| formula | space group | method | remark | highest Γ-point phonon frequency [cm^-1] |
|---|---|---|---|---|
| RhZn8 | I4/mmm | PET-MAD-S 1.6 (machine-learned potential) | doubtful: it relaxed to a cell whose proportions differ from the given one's by over 8%; without LO-TO splitting | 188 |
| Fe2Pt2Ni3 | C2/m | EAM (force field) | without LO-TO splitting | 266 |
| cubic Pt3In8Ga | Pm-3m | GGA-PBEsol | without LO-TO splitting | 168 |
| BaVAs2O8 | C2/m | CHGNet 0.3.0 (machine-learned potential) | without LO-TO splitting | 831 |
| InSn3 | I4/mmm | GGA-PBEsol | without LO-TO splitting | 110 |
| WMoPd4 | P4/mmm | EAM (force field) | without LO-TO splitting | 198 |
| Ag4SnSb | P4/mmm | PET-OMAD-S (machine-learned potential) | without LO-TO splitting | 147 |
| trigonal AlPSiS | P3m1 | PET-OMat-S+D3(BJ) (machine-learned potential) | without LO-TO splitting | 530 |